DFT results

Compound, Symmetry, Theory, Result
Mo2PbIn2O8, R-3m, AM05, hole mass (harmonic mean over directions) 1.377 m_e
TiW2Te6, P-6m2, PBEsol+DMFT, largest lasting moment of a d shell in the paramagnet 0.099 μB; largest instantaneous moment of a d shell 1.558 μB; mass enhancement of the quasiparticles 1.112